Computed values

| compound | system | method | remark | Seebeck coefficient at 600 K (doping 1e+18 per cm³) [μV/K] | Seebeck coefficient at 600 K (doping 1e+19 per cm³) [μV/K] | Seebeck coefficient at 600 K (doping 1e+20 per cm³) [μV/K] | Seebeck coefficient at 600 K (doping 1e+21 per cm³) [μV/K] |
|---|---|---|---|---|---|---|---|
| beta-BaH$_2$O$_2$ | mobile holes (h⁺) | HSE06+SOC | The holes are so heavy that they may hop rather than move in bands, which the calculation assumes | 758 | 560 | 362 | 173 |